crystal & symmetry & system & theory & remark & result \\
\hline
amorphous indium gallium zinc oxide with an atomic ratio of In:Ga:Zn = 10:1:1 & - & In atom (bonded to 6 O; 3.81 Å from the defect) at an O vacancy (charge +2; the missing O was bonded to 2 In and 2 Zn; nearest metals Zn at 2.2 Å, In at 2.3 Å, In at 2.5 Å, Zn at 2.5 Å and In at 3.4 Å) & DFT (r2SCAN) & such values missed their lab check, which had only other elements; a learned potential made the glass; the sign means little, as η is near 1 & quadrupole coupling C_Q of ¹¹⁵In -200 MHz; field-gradient asymmetry η 0.96 \\
the aqueous cleavage of the Si-Si bond of Si(OH)3-SiH2SiH3 (a cluster model of silicon) by HF2⁻ & - & 3 further explicit waters, etchant at 1 mol/L, associative path & ωB97M-V/SMD//B3LYP-D4 & this method missed its lab check & electronic energy of the reactant complex relative to the separated reactants -58.5 kJ/mol; electronic energy of the first transition state relative to the separated reactants (Si-F forms) -15.3 kJ/mol; electronic energy of the intermediate relative to the separated reactants (adduct) -41.5 kJ/mol; electronic energy of the second transition state relative to the separated reactants (Si-Si breaks and H transfer) -6.4 kJ/mol; electronic energy of the product complex relative to the separated reactants -173.0 kJ/mol \\
dissociation of adsorbed NH₃ into adsorbed NH₂ and H on I-precovered Mo(110) (6.2 I atoms per nm²) & - & in-plane cell area 1.12 nm² & harmonic transition-state theory on optB88-vdW//rev-vdW-DF2 & the same calculation in rev-vdW-DF2 missed its lab check on clean surfaces' barriers & log10 of the forward rate constant in s⁻¹ (200 °C) 2.9; log10 of the forward rate constant in s⁻¹ (300 °C) 4.5; log10 of the forward rate constant in s⁻¹ (400 °C) 5.7; log10 of the backward rate constant in s⁻¹ (300 °C, per site at unit coverages) -0.3 \\
c-In₂O₃ & - & V(O)–N(O) pair, total spin moment of 1 μB in the +2 charge state and 0 μB in the +1 charge state, with a metastable structure in the +1 charge state & r2SCAN + one-dimensional multiphonon theory with HSE06 coupling & one charge is never the lowest (negative U); the host also self-traps holes; the repulsion is overstated; depends on where the coupling is taken; such values missed their lab check badly, and real capture can be far faster & direct multiphonon capture cross-section at 300 K (hole capture at charge +1) 3.7e-20 cm² \\
rhombohedral LiNbO₃ & R3c & cleavage fracture on (10-11) planes, LiNbO₃-type, corrugated cut, interdigitation depth 0.60 Å, O outermost on each side & DFT (r2SCAN) & this cut was chosen for its relaxed work, and a flat one may break fewer bonds & density of broken bonds 32.1 per nm² \\
gas-phase dissociative electron attachment e⁻ + TeH(OtBu) → TeH + OtBu⁻ & - & - & ωB97M-V//ωB97X-D3(BJ) & not checked against measurements & thermochemical threshold energy at 0 K 0.25 eV \\
β-Si₃N₄(0001) with surface densities of 6.0 nm⁻² for NH₂ and 6.0 nm⁻² for NH & - & band of the symmetric C-H stretch of CH3 bonded to N (2 modes per cell) at the reacting site after the step N-Hf(NH2)(NMe2)2* + NH3 → N-Hf(NH2)2(NMe2)* + HNMe2 (earlier: Hf(NMe2)4 binds at N-H and loses NMe2 as HNMe2, then NH3 replaces the grafted group's NMe2 with NH2, releasing HNMe2), in-plane cell area of 1.5 nm² & r2SCAN+rVV10 & such values missed their lab check in r2SCAN+rVV10; the product may have lower forms & harmonic wavenumber of the band's lowest mode 2900 cm-1; harmonic wavenumber of the band's highest mode 2919 cm-1 \\
amorphous SiO2 with 4.1 F per nm² & - & etch step (*O)3SiF + ClF3(g) → (*O)2SiF2 + *OClF2 (ClF3 breaking the Si-O back bond), at the Si that starts bonded to F at 1.56, O at 1.61, O at 1.62 and O at 1.64 Å, whose 1.64 Å bond breaks, 1.45 nm² cell & r2SCAN+rVV10 & one edge is a state of the slab's back; one patch of a glass that a learned potential made; one site of one small amorphous model; the surface is metastable, as it has a lower form & highest occupied level of the slab (before the step, relative to vacuum) -8.84 eV; lowest unoccupied level of the slab (before the step, relative to vacuum) -2.35 eV \\